rhombohedral CaBi₂HfO₆ (R3, no. 146) (-1.2% biaxial strain parallel to (0001)) was studied in HSE06 hybrid DFT, where its softest optical mode frequency at q = 0 (negative if unstable) equals 76.28 cm^-1.

Within HSE06 hybrid DFT, tetragonal Zr₄AgGa (I422, no. 97) is found to have an electronic density of states near the Fermi level (within about 0.2 eV) of 0.742 states/eV per atom.

YAlO3 (P63cm) was studied in r2SCAN meta-GGA, where its εs equals 12. When YAlO3 (Pnma) is measured, the static permittivity is 16 (300 K, at 10 GHz).

Within PET-MAD-S 1.6 (machine-learned potential), TaNbCN (P-3m1) is found to have a Voigt–Reuss–Hill shear modulus of 151.2 GPa, a modulus of elasticity (Hill average) of 375.6 GPa, a c11 of 385.7 GPa, a c12 of 88.29 GPa, a c13 of 207.3 GPa and a c33 of 479.3 GPa.

Within DFT (PBEsol), trigonal Li₂BaCaBi₂ (P-3m1, no. 164) is found to have a formation enthalpy of -0.9 eV/atom.

Within PBEsol+U+SOC, trigonal PbRe₂O₆ (P-31m, no. 162) is found to have a magnetization M of 0.2 Bohr magnetons per atom.

Within r2SCAN meta-GGA, Ca2OS (R-3m) is found to have a formation enthalpy of -2.7 eV/atom.

orthorhombic V₅Al (Cmmm, no. 65) was studied in DFT (PBEsol), where its electron-phonon resistivity at 300 K equals 55 micro-ohm cm.